{"compound": "Al₂IrO₆ (101̄1)", "space_group": "P3̄1m", "method": "DFT (r2SCAN)", "E_surf [J m⁻²]": 1.7}
{"compound": "Ba4CaGe", "space_group": "P4/mmm", "method": "DFT (r2SCAN)", "crystal density [g/cm³]": 3.68, "cohesive energy of the solid [eV atom⁻¹]": 2.70, "DOS(EF) [per eV per atom]": 0.58}
{"compound": "MoNi₃O₆", "space_group": "C2", "method": "r²SCAN+U", "highest magnetic moment on any atom [μ_B]": 1.67, "saturation magnetization [T]": 0.00, "lowest energy among non-FM spin configurations, referenced to FM [meV per magnetic atom]": -38}
{"compound": "GeMo₉", "space_group": "P4̄m2", "method": "DFT (r2SCAN)", "volume [Å^3/atom]": 16}
{"compound": "Cu₄O₃", "space_group": "I4₁/amd", "method": "DFT (r2SCAN)", "net spin moment [μB per atom]": 0.0}
{"compound": "Zr9C", "space_group": "Cmmm", "method": "DFT (r2SCAN)", "volume [Å^3/atom]": 21}
{"compound": "B₈Cr₃V", "space_group": "R3̄m", "method": "DFT (r2SCAN)", "volume [Å^3/atom]": 8}
{"compound": "Cr₂O₆Re", "space_group": "P4₂/mnm", "method": "DFT (r2SCAN)", "modulus of elasticity in shear [GPa]": 122, "E [GPa]": 313}
{"compound": "BCuS₂", "space_group": "P1̄", "method": "DFT (r2SCAN)", "crystal density [g/cm³]": 3.14, "cohesive energy of the solid [eV atom⁻¹]": 4.39}
{"compound": "Cs₃InLi₂Sn₃", "space_group": "Pnma", "method": "DFT (r2SCAN)", "crystal density [g/cm³]": 3.68, "energy above the convex hull of competing phases [meV atom⁻¹]": 75, "cohesive energy of the solid [eV atom⁻¹]": 2.25}
{"compound": "Mn₁₃O₂₄P₂", "space_group": "I4̄c2", "method": "r²SCAN+U", "modulus of elasticity in shear [GPa]": 81, "E [GPa]": 209}
{"compound": "MoW₄", "space_group": "I4/m", "method": "DFT (r2SCAN)", "volume [Å^3/atom]": 16}